First-principles data

According to r2SCAN+SOC, a neutral missing Ti atom (v_Ti) (next to 4 Bi and 8 Ti) in Bi1 Ti7 [No. 139] (simulation box of 32 atoms) has a density of states within about 0.4 eV of the Fermi level of 1.217 states/eV per atom.